* LiTlCl4 (C2/m, no. 12), v_Cl^0 center (next to 2 Li and 1 Tl), 36-atom cell, from the pure elements: DFT-LDA (remark: doubtful: it includes the strain energy of another functional's geometry) defect formation energy 1.7 eV